Computed values

Calculations on the reaction Hf(MeCp)2Me(OMe) → C14H19HfO* + H* (by C-H scission; Hf(MeCp)2Me(OMe) = methoxo(methyl)bis(methylcyclopentadienyl)hafnium) at a full inhibitor layer of 3-hexyne (bound by hexyne → C6H9* + ½ H2; 3.2 per nm²) on bare Ru(0001) surface (1.57 nm² cell, gas at 10 Pa) with transition-state theory on rev-vdW-DF2//r2SCAN+rVV10 (remark: not checked against measurements; with estimated vibrations) yield a Arrhenius activation energy of the reaction from the adsorbed state (250 °C) of 1.96 eV, a log10 of the rate constant of the reaction from the adsorbed state in s⁻¹ (250 °C) of -8.4 and a log10 of the reaction probability per collision (250 °C) of -22.0.
With CCSD(T)//ωB97X-D3(BJ), we obtain for gaseous Hf(MeCp) (name: (methylcyclopentadienyl)hafnium) (remark: not checked against measurements; spin-contaminated; a ground state's spin is unsure) an adiabatic ionization energy of 6.07 eV.
Calculations on a free-standing (111) film of 5 cation layers cut from polar orthorhombic (Pca21) HfO2 (polar axis c, at -1.5% biaxial strain, bare) with r2SCAN+rVV10 (remark: not checked against measurements) yield a mean bond length in cation layer 1 (counted from the polarization's positive face) of 2.103 Å, a mean bond length in cation layer 2 (counted from the polarization's positive face) of 2.112 Å, a mean bond length in cation layer 3 (counted from the polarization's positive face) of 2.112 Å, a mean bond length in cation layer 4 (counted from the polarization's positive face) of 2.113 Å and a mean bond length in cation layer 5 (counted from the polarization's positive face) of 2.095 Å.
Calculations on N* on Mo(110) with 23.2 pre-adsorbed B* per nm² (1.12 nm² cell) with rev-vdW-DF2 (remark: this method missed its lab check on clean surfaces) yield a formation energy (against NH3(g) and H2(g)) of -0.49 eV and a change in adsorption energy from the clean surface (positive if weaker) of 0.46 eV.
With r2SCAN+rVV10//rev-vdW-DF2, we obtain for OH overlayer on Ir(111) (1.03 nm² cell) a mean formation energy per adsorbate (1.0 per nm², against H2O(g) and H2(g)) of 0.10 eV and a mean formation energy per adsorbate (15.5 per nm², against H2O(g) and H2(g)) of -0.15 eV.
Calculations on SiMe2(NMe2)2 adsorbed on bare Ta(110) (coverage 0.81 per nm², intact) with rev-vdW-DF2 (remark: at best metastable, as a reacted form is lower in r2SCAN+rVV10) yield a shortest bond from adsorbate N to surface Ta of 2.40 Å.
Calculations on a Sb_Ge center in diamond-cubic germanium (charge +1, no free-carrier scattering, 1e20 defects/cm³, 300 K, relaxation-time approximation) with r2SCAN + T-matrix and Boltzmann transport (remark: this method missed its lab check on dopants that give free carriers) yield a phonon frequency (below which 50% of the heat is carried) of 1.3 THz and a phonon mean free path (below which 50% of the heat is carried) of 470 nm.
With HSE06 on r2SCAN geometries, we obtain for a Ga atom (bonded to 4 O; 3.64 Å from the defect) at interstitial H (charge +1; as a hydroxyl; nearest metals In at 2.7 Å, In at 2.7 Å, In at 2.8 Å, In at 3.2 Å and Ga at 3.4 Å) in amorphous In-Ga-Zn oxide (In:Ga:Zn = 2:1:1) (remark: such values missed their lab check; a learned potential made the glass) a quadrupole coupling C_Q of ⁷¹Ga of -10.0 MHz.
Calculations on SiH3OH* on Si-terminated Mo5Si3(110) with RPBE//rev-vdW-DF2 (remark: the same calculation in rev-vdW-DF2 missed its lab check) yield an adsorption energy (negative if bound) of -0.68 eV and a formation energy (against H2O(g), SiH4(g) and H2(g)) of -1.18 eV.
With ωB97X-D3(BJ), we obtain for the transition state of the gas-phase protolysis SiCl4 + HI → SiCl3I + HCl (singlet path) a H-Cl distance (forming bond) of 1.43 Å and a H-Cl Mayer bond order (forming bond) of 0.62.
With transition-state theory on HSE06-D3(BJ)//r2SCAN+rVV10, we obtain for the reaction PH2* → PH* + H* (decomposition of an adsorbed fragment; the group's H moves to a surface Si atom that is two bonds from its site, and its P atom bonds to a surface Ge atom that is two bonds from its site) at the two atoms of one dimer (Si-PH2 and Si-H) on otherwise clean Si(001)-2×1 with one Ge atom occupying the closest equivalent top site that is not bonded to the site (2.36 nm² cell) (remark: r2SCAN+rVV10 missed its lab check on barriers; a bare dimer is flat rather than buckled in some state; a spin crossing wasn't calculated) a log10 of the rate constant of crossing the barrier in s⁻¹ (400 °C) of 5.5, a log10 of the rate constant of crossing the barrier in s⁻¹ (600 °C) of 7.1, a log10 of the rate constant of crossing the barrier in s⁻¹ (800 °C) of 8.2 and a log10 of the rate constant of crossing the barrier in s⁻¹ (1000 °C) of 8.9.
Calculations on a Zn atom (neighbours O at 1.94, 2.03 and 2.03 Å; H at 1.65 Å; nearest metal In at 3.06 Å; 1.65 Å from the defect) at interstitial H (charge -1; as H on metal; nearest metals Zn at 1.7 Å, Zn at 1.7 Å, In at 3.0 Å, In at 3.2 Å and Ga at 3.3 Å) in a-InGaZnO (In:Ga:Zn = 3:1:2) with HSE06 ΔSCF on r2SCAN geometries (remark: not checked against measurements; a learned potential made the glass; the structure isn't a minimum in HSE06; usually not the lowest form at this charge; includes a lasting rearrangement of the glass; without the cell's charged background, about 0.2 eV higher per unit of positive charge) yield a core-level Zn 2p binding-energy shift (relative to its element's mean in the defect-free film) of 0.02 eV.
Calculations on the reaction O-[C3H9Si]* + InMe3 → O-InMe2* + [C3H9Si]Me (InMe3 = trimethylindium) at a full inhibitor layer of (dimethylamino)trimethylsilane (bound by SiMe3(NMe2) + H* → SiC3H9* + C2H7N; 2.8 per nm²), less one molecule per cell, on amorphous SiO2 surface with an OH density of 4.1 nm⁻² (1.45 nm² cell) with optB88-vdW//r2SCAN+rVV10 (remark: not checked against measurements; one patch of a glass that a learned potential made; the slab has a lower form) yield a transition-state energy (relative to the separated reactants) of 1.45 eV, an activation barrier (from the adsorbed state) of 2.21 eV, a reaction energy (from the separated reactants to the adsorbed products) of -0.52 eV and a reaction energy (from the separated reactants to the separated products) of 0.25 eV.
Calculations on a Ga atom (bonded to 4 O; 3.16 Å from the defect) at interstitial H (charge +1; as a hydroxyl; nearest metals Zn at 2.4 Å, In at 2.5 Å, Zn at 2.8 Å, Zn at 2.9 Å and Ga at 3.2 Å) in low-density non-crystalline InGaZnO4 (mass density 4.75 g/cm³) with r2SCAN (remark: not checked against measurements; a learned potential made the glass; includes a lasting rearrangement of the glass; without the cell's charged background, about 0.2 eV higher per unit of positive charge; with the core hole its sign may differ) yield an initial-state Ga 1s binding-energy shift (relative to its element's mean in the defect-free film) of -0.08 eV and an initial-state Ga 1s binding-energy shift (relative to the same atom without the defect) of -0.17 eV.
Calculations on CH3CH2CHC* dissociation to CH3CHCHC* + H* on the IrAl(110) surface exposing both Al and Ir with r2SCAN+rVV10//rev-vdW-DF2 (remark: not checked against measurements) yield a reaction energy (each species adsorbed separately) of -0.05 eV.
With scalar-relativistic LDA, we obtain for an isolated pair of neutral Ru and Te atoms (lowest electronic state found, relative to the separate atoms) (remark: not checked against measurements) an interaction energy (0.8 Å apart) of 630.5 eV, an interaction energy (0.9 Å apart) of 396.3 eV, an interaction energy (1 Å apart) of 255.4 eV, an interaction energy (1.1 Å apart) of 165.8 eV, an interaction energy (1.2 Å apart) of 106.6 eV and an interaction energy (1.3 Å apart) of 68.15 eV.
Calculations on the gas-phase electron-impact dissociative ionization WH2Cl + e⁻ → Cl⁺ + WH2 + 2e⁻ with PBE0-D3(BJ)//ωB97X-D3(BJ) (remark: not checked against measurements) yield a thermochemical threshold energy at 0 K of 17.40 eV.
With r2SCAN+rVV10, we obtain for wurtzite-structure AlN containing 16.7 at.% zinc and 16.7 at.% titanium relative to total cations ((0001) film at -3% biaxial strain, one quasi-random Al32Zn8Ti8N48 cell) a mean Born effective charge of N (perpendicular to c) of -2.67 e and a mean Born effective charge of N (along c) of -2.80 e.
Calculations on a Cu_Si center in 3C-carborundum (in its lowest form at each charge) with r2SCAN (remark: the spin is unsure; not checked against measurements) yield a transition level above valence band (+1/0) of 0.05 eV, a pressure coefficient of the transition level's height above the valence band (+1/0) of 2 meV/GPa and a pressure coefficient of the transition level's depth below the conduction band (+1/0) of -5 meV/GPa.
With r2SCAN + Boltzmann transport with a constant relaxation time, we obtain for Zr4NiP (space group P4/mcc) (r2SCAN structure) (remark: this method missed its lab check on Hall coefficients for a constant mean free path) an ordinary weak-field Hall coefficient at 295 K (negative if electron-like) (field along a) of 2.82 ×10⁻¹⁰ m³/C, an ordinary weak-field Hall coefficient at 295 K (negative if electron-like) (field along c) of -3.49 ×10⁻¹⁰ m³/C and an ordinary weak-field Hall coefficient at 295 K (negative if electron-like) (averaged over directions) of 0.719 ×10⁻¹⁰ m³/C.
With PBE0-D3(BJ)//ωB97X-D3(BJ), we obtain for the unimolecular decomposition of GeI4(g) to GeI3(g) and I(g) (remark: not checked against measurements) a bond dissociation energy at 0 K of 2.28 eV.
With r2SCAN + Boltzmann transport with a constant mean free path, we obtain for Ba3Al2Sn2 (space group Immm) (r2SCAN structure, axes a < b < c) (remark: this method missed its lab check; the mean Hall coefficient's sign depends on the scattering that is assumed; so anisotropic that a polycrystal's value can lie far from the mean) an ordinary weak-field Hall coefficient at 295 K (negative if electron-like) (field along a) of 11.8 ×10⁻¹⁰ m³/C, an ordinary weak-field Hall coefficient at 295 K (negative if electron-like) (field along b) of -35.2 ×10⁻¹⁰ m³/C, an ordinary weak-field Hall coefficient at 295 K (negative if electron-like) (field along c) of -3.24 ×10⁻¹⁰ m³/C and an ordinary weak-field Hall coefficient at 295 K (negative if electron-like) (averaged over directions) of -8.87 ×10⁻¹⁰ m³/C.
Calculations on the gas-phase reaction [Al(NEtMe)3]2 → 2 Al(NEtMe)3 with a collision-limit estimate on r2SCAN-D4//PBE0-D3(BJ) (remark: not checked against measurements) yield a log10 of an upper bound on the high-pressure rate constant in s⁻¹ (200 °C) of 0.3, a log10 of an upper bound on the high-pressure rate constant in s⁻¹ (300 °C) of 4.0 and a log10 of an upper bound on the high-pressure rate constant in s⁻¹ (400 °C) of 6.7.
With PBEsol, we obtain for (Sc, F) co-doped anatase TiO2 (1 Sc_Ti + 1 F_O in 16 f.u.) (lowest arrangement found, stress-free, space group Pmm2, the ideal anatase cell's axes a ≤ b) (remark: not checked against measurements; includes local shifts around the defects) a mean polar displacement of Ti along a of 0.000 Å, a mean polar displacement of Ti along b of 0.000 Å, a mean polar displacement of Ti along c of 0.013 Å and an ionic polarization from formal charges of 1.7 μC/cm².